| formula | space group | case | functional | remark | result |
|---|---|---|---|---|---|
| LaNi2B2C | I4/mmm, tetragonal | r2SCAN-optimized geometry | LAK + Boltzmann transport with a constant mean free path | the same calculation in r2SCAN missed its lab check | Hall carrier concentration n_H at 295 K (from the magnitude of the mean R_H) 8.10 ×10²² cm⁻³; Hall-effect mobility at 295 K per nm of carrier mean free path 0.616 cm² V⁻¹ s⁻¹ |
| the reaction AlH3(N(CH3)3)* → AlH3* + N(CH3)3* on Al/Ni-terminated NiAl(110) precovered with 4.3 CO per nm² | - | 0.94 nm² cell | harmonic transition-state theory on r2SCAN+rVV10//rev-vdW-DF2 | the same calculation in rev-vdW-DF2 missed its lab check on clean surfaces' barriers; may be too fast, as any rise to the separated fragments isn't counted | log10 of the forward rate constant in s⁻¹ at 200 °C 3.8; log10 of the forward rate constant in s⁻¹ at 300 °C 5.5; log10 of the forward rate constant in s⁻¹ at 400 °C 6.7; log10 of the reactive sticking probability at 300 °C, assuming no blocking by the layer 0.0 |
| SiH3 adsorbed on Ru/Si-terminated CsCl-type RuSi(110) | - | 0.97 nm² of surface per periodic cell | rev-vdW-DF2 | the surface itself rearranges | WF at 7.2 per nm² 4.62 eV; mean atoms-in-molecules (Bader) net charge per adsorbate at 7.2 per square nanometre 0.13 e; WF at 8.2 per nm² 4.83 eV; mean atoms-in-molecules (Bader) net charge per adsorbate at 8.2 per square nanometre 0.10 e |
| pristine (0001) face of the α polymorph of Al2O3 | - | ordered monolayer of the carboxylic acid C9H18O2 (R-COOH → RCOO* + H*, R = octyl, H* on a surface anion), molecules packed at 3.41 per nm², 2 to a cell | rev-vdW-DF2 | not checked against measurements | energy change per molecule on reaction of the gas with the uncoated surface (negative if energy is released) -2.86 eV; ΔE_rxn per unit area (vs uncoated surface + gas, negative if exothermic) -9.7 eV/nm² |
| gas-phase reaction ZnMe(OSiH3) → Zn(OSiH3) + Me | - | - | a collision-limit estimate on CCSD(T)//PBE0-D3(BJ) | not checked against measurements | log10 of the upper limit to the high-pressure-limit rate constant (s⁻¹) at 200 °C -18.9; log10 of the upper limit to the high-pressure-limit rate constant (s⁻¹) at 300 °C -12.5; log10 of the upper limit to the high-pressure-limit rate constant (s⁻¹) at 400 °C -8.0 |
| amorphous oxide with a metal composition of In:Ga:Zn = 3:1:2 | - | O atom (bonded to 1 In, 1 Ga and 1 Zn at 1.81 to 2.09 Å), melt-quench model no. 6, without defects | LAK on r2SCAN geometries | such values missed their lab check; a learned potential made the glass | NQCC C_Q for ¹⁷O 4.42 MHz |
| an O vacancy near the interface of amorphous Al2O3 on amorphous InGa3Zn2O8 | - | 2.3 Å into the amorphous InGa3Zn2O8 from interface 2, total charge +1, reaction: H in the O vacancy → the vacancy + H on a nearby anion | r2SCAN meta-GGA | one path at one site in one model; the products have a lower arrangement; only H's modes are counted; not checked against measurements | ZPE(TS) − ZPE(initial state), H isotope -0.080 eV; zero-point energy contribution to the forward reaction barrier for deuterium -0.056 eV; zero-point energy correction to the reverse barrier for hydrogen -0.206 eV; ZPE correction to the reverse activation energy (D) -0.146 eV; ZPE correction to the reaction energy (H) 0.126 eV; difference in zero-point energy between products and reactants, with deuterium 0.089 eV |
| gas-phase dissociative ionization e⁻ + S(OH)(OiPr) → S(OiPr)⁺ + OH + 2 e⁻ | - | - | ωB97M-V//ωB97X-D3(BJ) | not checked against measurements | thermodynamic threshold (T = 0 K) 11.55 eV |
| adsorbate cyclo[C(CH2CH3)(SiI2)CHCHCHCH] on a NiSi(111) slab with Ni and Si both in the terminating layer | - | - | rev-vdW-DF2 | - | net charge of the adsorbed species by Bader analysis -2.16 e; Δφ on adsorption at 1.54 nm² per adsorbate -0.47 eV; highest adsorbate normal-mode frequency (harmonic approximation) 3014 cm⁻¹ |
| wurtzite AlN with B on 16.7% of the cation sites, with the dopants filling whole columns along c | - | stress-free, Al40B8N48 cell | r2SCAN+rVV10 | - | c-axis longitudinal acoustic velocity with piezoelectric stiffening 11.11 km/s |
| gas-phase dissociation AlCl2(NEt2) → AlCl2 + NEt2 | - | - | B2GP-PLYP-D3(BJ)//ωB97X-D3(BJ) | not checked against measurements | BDE at 0 K 3.99 eV |
| interstitial O in amorphous InGaZnO4 of low density (5.24 g/cm³) | - | Fermi level at the conduction band minimum, against ½O2 | HSE06 (relaxed in HSE06) | a learned potential made the glass; not checked against measurements, and a related check on crystals missed | site-to-site variation (standard deviation) of ΔH_f for the defect with charge 0 0.19 eV; site-to-site variation (standard deviation) of ΔH_f for the defect with charge -1 0.32 eV; site-to-site variation (standard deviation) of ΔH_f for the defect with charge -2 0.44 eV |
| a-Si3N4 with 4.3 NH2/nm² and 4.3 NH/nm² | - | reaction N-H* + Ru(tmm)(CO)3 → N-Ru(CO)3(tmm·H)* (Ru(tmm)(CO)3 = tricarbonyl(trimethylenemethane)ruthenium) at a full inhibitor layer of HCOOH (bound by HCOOH + NH2* → CHO2* + NH3; 4.3 per nm²), less one molecule per cell,, cell footprint 1.16 nm², gas pressure set to 10 Pa | transition-state theory on ωB97M-V//r2SCAN+rVV10 | not checked against measurements; from a constrained structure, not a true saddle; its edge-sharing tetrahedra may be unusually reactive; one patch of a glass that a learned potential made; the product can fall back, so it assumes a further step that takes 1 s; the slab has a lower form; the true top may be higher; with estimated vibrations | log10 of the net rate per site in s⁻¹ at 150 °C, ignoring competing reactions -11.9; log10 of the net rate per site in s⁻¹ at 250 °C, ignoring competing reactions -12.1; log10 of the net rate per site in s⁻¹ at 350 °C, ignoring competing reactions -12.4 |
| rutile-structured TiO2 | - | (101) film at -1% biaxial strain, space group P21/c, the ideal rutile cell's axes | r2SCAN+rVV10 | not checked against measurements; from finite fields, so perhaps 2-3% low | high-frequency dielectric constant along a 6.42; clamped-ion permittivity along the b axis 6.36; electronic (ion-clamped) permittivity along c 7.58 |
| methylated amorphous SiO2 as a model for SiOCH, with 2.8 Si–CH3 nm⁻² and 1.4 OH nm⁻² | - | reaction O-H* + Ru(EtCp)2 → O-Ru(EtCp)* + EtCpH (Ru(EtCp)2 = bis(ethylcyclopentadienyl)ruthenium) at a full inhibitor layer of tris(dimethylamino)(methyl)silane (bound by SiMe(NMe2)3 + H* → SiC5H15N2* + C2H7N; 0.7 per nm²), cell footprint 1.45 nm² | r2SCAN+rVV10 | one patch of a glass that a learned potential made; the slab may have a lower form | H–C distance between the reacting atoms in the transition state 1.35 angstrom; Ru–O distance between the reacting atoms in the transition state 2.16 angstrom; O–H distance between the reacting atoms in the transition state 1.27 angstrom; reacting Ru-C distance at the transition state, shortest of 5 2.16 angstrom; reacting Ru-C distance at the transition state, longest of 5 3.00 angstrom |
| perovskite compound LaLuO3 | - | (001)-oriented film under +1% biaxial strain, space group P21/m, pseudocubic setting with a ≤ b | GGA-PBEsol | not checked against measurements | unit cell parameter a 4.179 angstrom; cell length b 4.179 angstrom; length of lattice vector c 4.106 angstrom; V/f.u. 71.67 Å³; avg. ∠M–X–M (X = anion linking MX₆ octahedra) 142.2 deg; maximum lattice angle deviation from 90° 1.8 deg |
| surface-bound CO on the (110) facet of tungsten | - | 1.14 nm² of surface per periodic cell | RPBE//rev-vdW-DF2 | - | coverage-averaged adsorption energy at 14.1/nm², per adsorbate, negative when stable -1.16 eV |
| the gas-phase ion-pair formation e⁻ + [CuI]2 → CuI⁺ + CuI⁻ + e⁻ | - | - | B2GP-PLYP-D3(BJ)//ωB97X-D3(BJ) | not checked against measurements | thermodynamic threshold (T = 0 K) 9.93 eV |
| HfO2, antipolar o-phase (Pbca), V on 12.5% and compensating vacancies on 3.12% of cation sites | - | fully relaxed Hf27V4O64 supercell, one special quasi-random structure | r2SCAN meta-GGA | not checked against measurements | min(a_pc, b_pc, c_pc) 4.961 angstrom; intermediate pseudocubic lattice parameter 5.056 angstrom; maximum pseudocubic lattice parameter 5.205 angstrom |
| Ga0.75Sc0.25N in the NaCl (B1) structure containing 8.33% indium on the metal sites | - | fully relaxed Ga32Sc12In4N48 supercell, one special quasi-random structure | HSE06 on r2SCAN+rVV10 geometries | the same calculation in r2SCAN+rVV10 missed its lab check | relative energy with respect to the wurtzite phase 521.9 meV per formula unit |
| H interstitial in amorphous In-Ga-Zn-O (In:Ga:Zn = 4:2:3) | - | average over samples | r2SCAN meta-GGA | a learned potential made the glass; not checked against measurements; the RPA puts such levels lower in energy | E_c − E(+1/-1) between the ground-state sites of the two charge states (q = -1: hydride only) -1.11 eV |
| 4H-SiC | P63mc | N on C's site next to O on C's site, 4H polytype, charge 0, spin 1/2, on the hexagonal site of C and the quasi-cubic site of C, about Cs symmetry, nucleus: C with 4 Si at 1.86 to 1.89 Å, 4.46 Å from the atom with the most spin, mean of 2 alike | PBEsol on HSE06 geometries | this charge is never the stable one | isotropic ¹³C hyperfine coupling constant 18.2 MHz; dipolar part of the ¹³C hyperfine interaction, (A∥ − A_iso)/2 0.63 MHz; ∫(ρ↑ − ρ↓) dV over the atom's Voronoi cell 0.010 electrons |
| chlorinated monoclinic HfO2(-111), with 9.2 Cl per nm² | - | reaction Hf* + Cl* + HNMe2(g) → Hf(NMe2)* + HCl(g) at a top Hf atom (originally bonded to 4 O and 3 Cl), 1.31 nm² cell | rev-vdW-DF2//r2SCAN+rVV10 | not checked against measurements; includes the strain of a crowded layer; may include a rearrangement of the surface | energy of reaction for ligand uptake 0.14 eV |
| MgO | Fm-3m | Al on Mg's site next to interstitial H, in its lowest form at each charge | HSE06 hybrid DFT | the pair may not be bound; not checked against measurements | relaxation volume ΔV_rel of the +2 charge state, Fermi energy at the valence band edge 2.8 Å³; relaxation volume of the defect with charge +2, electron chemical potential at the CBM 23.4 Å³; rate of change of the formation energy with equibiaxial tensile strain in (001), charge +2, Fermi level at the top of the valence band -39 meV/%; lowest slope of formation energy vs. tensile strain among defect orientations, uniaxial stress along [110], charge +2, Fermi level at the valence band maximum -41 meV/%; upper limit over orientations of the formation energy vs. tensile strain slope, uniaxial stress along [110], charge +2, Fermi energy at the valence band edge 3 meV/% |
| interstitial-type H defect near the boundary of non-crystalline HfO2 on non-crystalline InGa3Zn2O8 | - | depth of 0.2 Å in amorphous InGa3Zn2O8 from interface 1, 1 O neighbor(s) in charge state +1, 1 Hf and 1 Zn neighbor(s) in charge state -1 | HSE06 hybrid DFT | one site in one model; a metastable level; this method missed its lab check; includes rebonding | charge transition level above the a-InGa3Zn2O8 VBM for -1 → 0, at the fixed geometry of the initial charge state 0.87 eV; E_relax after vertical transition (-1 → 0) 1.33 eV; mass-weighted distortion ΔQ (0/-1) 13.8 amu^½ Å |
| Si(100)-(2×1) with H-Si-Si-H surface dimers | - | reaction Si-H* + Ti(NMe2)4 → Si-Ti(NMe2)3* + HNMe2 (ligand exchange on a hydrogen-ended surface), cell cross-section 1.18 nm² parallel to the surface | transition-state theory on r2SCAN+rVV10 | not checked against measurements; a lower path may exist | lg(k/s⁻¹), adsorbed state → TS, at 100 °C 5.1; lg(k/s⁻¹), adsorbed state → TS, at 200 °C 6.8; lg(k/s⁻¹), adsorbed state → TS, at 300 °C 7.8; lg(k/s⁻¹), adsorbed state → TS, at 400 °C 8.6 |
| clean Ru(0001) | - | reaction RuO4 → RuO3* + O* at a full inhibitor layer of 1,2,4-triazole (bound by triazole → C2H3N3*; 3.8 per nm²), less one molecule per cell,, cell footprint 1.57 nm², gas pressure set to 10 Pa | transition-state theory on optB88-vdW//r2SCAN+rVV10 | not checked against measurements; from a constrained structure, not a true saddle; with estimated vibrations | log10 of the net rate per site in s⁻¹ at 150 °C, ignoring competing reactions 4.3; log10 of the net rate per site in s⁻¹ at 250 °C, ignoring competing reactions 4.3; log10 of the net rate per site in s⁻¹ at 350 °C, ignoring competing reactions 4.2 |
| rhombohedral YOF | R-3m, rhombohedral | N_F defect | HSE06 hybrid DFT | - | shortest N–O bond length, q = +1 1.39 angstrom; off-center displacement of N (charge state +1) 1.24 angstrom; shortest N–Y bond length, q = -1 2.33 angstrom; off-center displacement of N (charge state -1) 0.02 angstrom; shortest N–Y bond length, q = -2 2.21 angstrom; off-center displacement of N (charge state -2) 0.04 angstrom |
| TiO2:Hf (rutile, 1 Hf_Ti in 8 f.u.) | - | biaxially strained (110) film, ε = -2%, space group C2/m | r2SCAN+rVV10 | not checked against measurements; for one orientation of the dopants | mean Ti–X distance (X = bonded atom) 1.937 angstrom; length of the shortest bond to any titanium atom 1.876 angstrom; effective coordination number (ECoN) of Ti 5.9; maximum Ti displacement from the ideal position 0.11 angstrom; mean Hf–X distance (X = bonded atom) 2.037 angstrom; length of the shortest bond to any hafnium atom 2.010 angstrom |
| bcc Mo Σ13(510)[001] symmetric tilt GB with F solute | - | interstitial impurity, 1.32 impurity atoms per nm² | r2SCAN + Landauer transport | this method missed its lab check on pure metals' clean boundaries; may not be converged | ΔRA relative to the clean boundary 0.243 fΩ m²; specific resistance 0.831 fΩ m²; mean reflection coefficient for electrons 50.6 %; Landauer conductance per unit cross-sectional area 0.6090 ×10¹⁵ S/m² |
| t-phase Hf0.5Zr0.5O2 (P42/nmc) with 9.38% Ni (cation-site basis) and 4.69% compensating O vacancies (O-site basis) | - | fully relaxed Zr15Hf14Ni3O61 supercell, one special quasi-random structure | HSE06 hybrid DFT | not checked against measurements; the tetragonal cell is distorted, and is tetragonal only on average | min(a_pc, b_pc, c_pc) 5.063 angstrom; intermediate pseudocubic lattice parameter 5.065 angstrom; maximum pseudocubic lattice parameter 5.132 angstrom |
| CoAl | Pm-3m, cubic | self-supporting film (orientation (111), thickness 0.41 nm), 5 atomic planes, both outermost planes Al, [10-1] transport at 300 K | GGA-PBEsol | not checked against measurements | ballistic electrical conductance per unit width with a rigid -0.2 eV shift of the Fermi level 4.92 G₀/nm; ballistic electrical conductance per unit width with a rigid -0.1 eV shift of the Fermi level 5.41 G₀/nm; ballistic electrical conductance per unit width with a rigid +0.1 eV shift of the Fermi level 3.21 G₀/nm; ballistic electrical conductance per unit width with a rigid +0.2 eV shift of the Fermi level 3.69 G₀/nm |